According to PET-OMAD-S (machine-learned potential), an isolated sheet of ordered Mg₀.₅Zn₀.₅Br₁.₇₅Cl₀.₂₅ has an energy of mixing from MgZnBr4 and MgZnCl4 as such sheets of 4.599 meV/atom.